Relaxed structures from a DFT study of interstitial F in amorphous Ga-Zn oxide (Ga:Zn = 1:1)

They can include metastable forms and reference structures, such as a clean host or a free molecule. Learned potentials proposed many of the starting structures, and made any amorphous part.

A periodic cell (FGa36O90Zn36, charge -1), relaxed in r2SCAN:
163
Lattice="12.6413 0 0 0 12.6413 0 0 0 12.6413" pbc="T T T"
O 11.215 1.365 0.029
O 6.432 1.768 0
Zn 2.78 6.304 0.019
O 8.012 12.008 0.113
Ga 10.447 2.964 0.258
O 5.608 9.825 0.344
O 3.919 2.601 0.509
Zn 8.876 7.839 0.491
O 11.513 4.45 0.731
O 8.909 5.606 0.944
Ga 4.155 10.899 0.912
Zn 12.304 0.207 1.041
Ga 11.578 9.262 1.039
O 6.392 4.387 1.054
Zn 7.763 0.987 1.243
O 2.584 7.676 1.207
O 11.123 11.146 1.272
Zn 2.594 1.217 1.382
O 10.792 7.591 1.465
Zn 7.246 10.864 1.522
O 9.091 2.738 1.564
Ga 5.367 2.941 1.615
Zn 6.268 8.284 1.615
O 1.327 12.341 1.683
O 8.061 9.083 1.838
Ga 10.841 5.828 1.918
Ga 8.025 4.351 2.018
O 5.513 11.673 2.087
O 0.38 9.291 2.29
O 1.505 2.645 2.395
O 3.244 10.336 2.538
O 6.664 1.985 2.565
Ga 1.439 10.785 2.616
O 8.521 12.148 2.71
O 12.598 5.807 2.764
Zn 3.478 8.335 2.795
Ga 10.32 11.716 2.88
O 11.356 0.6 3.085
O 3.653 0.996 3.102
Zn 10.168 2.123 3.055
Ga 0.637 4.131 3.06
O 4.447 3.576 3.233
O 9.828 4.895 3.21
Zn 0.683 7.577 3.241
O 5.338 7.912 3.184
Zn 9.028 8.981 3.525
O 7.166 4.877 3.591
Ga 4.715 12.258 3.594
Ga 2.851 2.59 3.759
O 11.822 3.186 3.937
O 10.498 10.225 3.867
O 2.418 7.424 4.199
Ga 7.048 1.779 4.297
O 2.029 4.282 4.335
Ga 5.608 4.356 4.446
O 9.702 7.408 4.366
O 0.93 11.221 4.41
Zn 7.709 11.477 4.369
Zn 12.586 1.367 4.485
O 8.883 1.86 4.499
Zn 8.427 5.949 4.544
O 7.412 9.643 4.528
O 6.233 0.133 4.785
Ga 10.716 4.41 4.751
Ga 6.179 8.343 4.766
Ga 2.876 5.804 4.911
Zn 12.032 10.123 4.991
O 1.86 1.479 5.093
O 12.593 8.237 5.146
O 3.906 11.627 5.211
Ga 2.127 12.254 5.343
O 6.303 2.955 5.474
O 4.63 5.542 5.453
Ga 11.01 7.419 5.603
O 11.666 5.646 5.724
O 7.198 6.996 5.665
O 9.053 11.841 5.72
Ga 9.623 0.925 5.907
O 9.226 4.434 5.95
O 11.412 1.17 6.05
O 5.051 8.45 6.196
Zn 1.497 8.011 6.413
Zn 4.07 9.987 6.543
Zn 5.296 12.593 6.473
O 2.038 6.039 6.588
Zn 7.727 3.262 6.804
O 10.936 9.715 6.755
Zn 5.414 6.678 6.998
Ga 9.307 10.617 7.041
O 2.311 9.592 7.135
O 1.88 12.384 7.137
O 9.936 7.04 7.175
Ga 8.167 7.595 7.156
Zn 2.487 1.679 7.345
O 8.711 1.666 7.315
Zn 0.249 5.48 7.321
Ga 10.119 5.181 7.432
O 8.015 9.367 7.529
Zn 11.83 2.071 7.649
O 3.454 3.389 7.567
O 4.493 0.961 7.888
O 11.57 4.14 7.937
Ga 2.989 5.076 7.907
O 5.277 11.016 7.857
O 0.177 7.478 8.033
O 6.557 3.823 8.215
O 7.018 6.762 8.328
Ga 11.785 9.009 8.266
Ga 1.734 10.947 8.258
O 0.921 2.107 8.365
O 4.21 6.27 8.52
O 9.159 11.65 8.546
Zn 4.986 2.784 8.625
Zn 6.456 9.668 8.715
Ga 9.096 0.819 8.923
O 9.172 4.77 8.938
O 0.215 10.333 9.013
O 1.517 5.037 9.073
Ga 7.37 5.16 9.122
Ga 4.498 12.186 9.109
O 10.758 1.598 9.298
O 10.613 8.848 9.641
O 2.826 11.599 9.65
Ga 1.034 3.331 9.656
Zn 10.54 3.549 9.76
Zn 0.945 6.883 9.783
O 5.293 8.543 10.025
Zn 9.364 10.313 10.021
Ga 4.099 7.142 10.141
O 7.874 1.187 10.186
O 7.409 10.167 10.468
O 4.965 2.764 10.587
F 2.321 2.491 10.683
O 2.422 7.622 10.74
O 5.331 12.498 10.668
Zn 11.593 0.728 10.841
O 12.261 3.551 10.781
O 7.215 4.83 10.949
Zn 12.283 10.665 10.873
O 10.594 11.646 10.863
Zn 7.068 2.759 11.03
Zn 7.206 12.189 11.013
O 12.205 6.495 11.112
Ga 10.954 7.92 11.229
O 9.386 6.926 11.292
O 0.582 12.334 11.436
O 9.495 3.566 11.464
O 4.337 5.798 11.496
Ga 6.31 9.012 11.482
Ga 2.329 11.854 11.469
Zn 3.547 3.853 11.624
Ga 8.892 5.281 11.728
Ga 4.82 1.311 11.834
Ga 0.031 4.916 11.969
O 12.563 9.088 12.027
O 1.817 4.756 12.247
Zn 6.056 5.705 12.347
O 10.033 9.271 12.325
O 2.824 10.326 12.339
Zn 1.815 8.723 12.375
O 6.802 7.51 12.51
Zn 9.733 11.249 12.529
O 3.571 0.08 12.614

A periodic cell (FGa36O90Zn36, charge -1), relaxed in HSE06:
163
Lattice="12.6413 0 0 0 12.6413 0 0 0 12.6413" pbc="T T T"
O 11.243 1.391 0.044
O 8.016 12.008 0.124
Ga 10.449 2.976 0.261
O 5.608 9.823 0.343
O 3.925 2.594 0.514
Zn 8.888 7.839 0.493
O 11.514 4.459 0.723
O 8.909 5.599 0.941
Ga 4.151 10.888 0.913
Ga 11.58 9.265 1.037
Zn 12.266 0.236 1.128
O 6.388 4.386 1.053
Zn 7.755 0.991 1.24
O 2.564 7.665 1.196
O 11.108 11.145 1.296
Zn 2.593 1.204 1.38
O 10.804 7.585 1.457
Zn 7.242 10.866 1.528
O 9.096 2.746 1.567
Ga 5.366 2.946 1.616
Zn 6.28 8.289 1.611
O 1.316 12.333 1.668
O 8.067 9.083 1.838
Ga 10.846 5.827 1.914
Ga 8.02 4.354 2.007
O 5.496 11.657 2.095
O 0.367 9.297 2.299
O 1.5 2.649 2.395
O 3.228 10.32 2.52
O 6.657 1.984 2.564
Ga 1.436 10.785 2.611
O 8.507 12.143 2.725
O 12.592 5.794 2.773
Zn 3.472 8.317 2.778
Ga 10.298 11.714 2.893
O 11.336 0.602 3.092
O 3.646 0.994 3.102
Zn 10.156 2.139 3.077
Ga 0.637 4.127 3.07
O 4.45 3.566 3.237
O 9.836 4.901 3.209
Zn 0.68 7.572 3.238
O 5.336 7.905 3.17
Zn 9.018 8.985 3.539
O 7.167 4.875 3.58
Ga 4.717 12.27 3.594
Ga 2.846 2.587 3.75
O 10.479 10.241 3.894
O 11.819 3.193 3.951
O 2.415 7.406 4.183
Ga 7.045 1.78 4.292
O 2.037 4.278 4.328
Ga 5.611 4.356 4.436
O 9.7 7.409 4.371
O 0.934 11.228 4.403
Zn 7.701 11.479 4.393
Zn 12.574 1.375 4.506
O 8.873 1.842 4.51
Zn 8.427 5.944 4.546
O 7.385 9.646 4.507
Ga 10.725 4.435 4.748
O 6.223 0.143 4.784
Ga 6.168 8.338 4.751
Ga 2.875 5.8 4.906
Zn 12.036 10.12 4.979
O 1.86 1.473 5.086
O 12.587 8.239 5.152
O 3.904 11.629 5.202
Ga 2.129 12.252 5.341
O 4.629 5.537 5.439
O 6.319 2.966 5.464
Ga 11.002 7.429 5.609
O 11.662 5.66 5.732
O 7.197 7.006 5.652
O 9.037 11.837 5.746
Ga 9.615 0.914 5.918
O 9.234 4.437 5.944
O 11.4 1.158 6.059
O 5.044 8.447 6.177
Zn 1.489 8.009 6.421
Zn 4.071 9.981 6.55
Zn 5.284 12.583 6.472
O 2.041 6.036 6.58
Zn 7.734 3.247 6.808
O 10.932 9.704 6.763
Zn 5.406 6.683 6.988
Ga 8.158 7.593 7.147
O 2.311 9.594 7.134
Ga 9.313 10.608 7.054
O 1.881 12.38 7.131
O 9.924 7.037 7.168
Zn 2.487 1.683 7.343
O 8.723 1.658 7.328
Zn 0.247 5.485 7.324
Ga 10.117 5.183 7.426
O 8.015 9.361 7.529
O 3.456 3.399 7.577
Zn 11.819 2.063 7.661
O 4.488 0.959 7.886
O 11.562 4.143 7.928
Ga 2.986 5.082 7.902
O 5.279 11.018 7.857
O 0.178 7.482 8.038
O 6.579 3.796 8.236
O 0.92 2.134 8.342
O 7.016 6.737 8.305
Ga 11.788 9.009 8.269
Ga 1.736 10.948 8.255
O 4.201 6.277 8.513
Zn 4.984 2.784 8.627
O 9.176 11.642 8.553
Zn 6.468 9.682 8.727
Ga 9.107 0.808 8.934
O 9.177 4.776 8.932
O 0.217 10.333 8.999
O 1.515 5.043 9.061
Ga 7.379 5.152 9.117
Ga 4.5 12.189 9.105
O 10.761 1.593 9.312
Ga 1.029 3.341 9.641
O 2.84 11.586 9.638
O 10.63 8.848 9.652
Zn 10.542 3.549 9.757
Zn 0.952 6.883 9.788
O 5.308 8.532 10.028
Zn 9.374 10.307 10.032
Ga 4.109 7.14 10.137
O 7.883 1.18 10.187
O 7.412 10.168 10.479
O 4.958 2.759 10.592
F 2.314 2.503 10.663
O 2.438 7.615 10.742
O 5.332 12.509 10.659
O 12.267 3.57 10.767
Zn 11.607 0.725 10.865
O 7.23 4.831 10.943
Zn 12.284 10.67 10.861
O 10.591 11.65 10.876
Zn 7.053 2.751 11.015
Zn 7.202 12.196 11.027
O 12.222 6.507 11.127
Ga 10.966 7.922 11.239
O 9.407 6.922 11.301
O 0.604 12.328 11.38
O 9.511 3.577 11.466
O 4.348 5.796 11.487
Ga 6.313 9.011 11.486
Ga 2.34 11.853 11.455
Zn 3.539 3.846 11.635
Ga 8.899 5.283 11.727
Ga 4.82 1.31 11.836
Ga 0.035 4.918 11.967
O 12.564 9.099 12.031
O 1.816 4.758 12.248
Zn 6.068 5.705 12.334
O 10.043 9.27 12.329
O 2.836 10.331 12.326
Zn 1.82 8.735 12.373
O 6.808 7.512 12.506
Zn 9.739 11.249 12.541
O 3.571 0.08 12.603
O 6.43 1.767 12.636
Zn 2.787 6.312 12.63
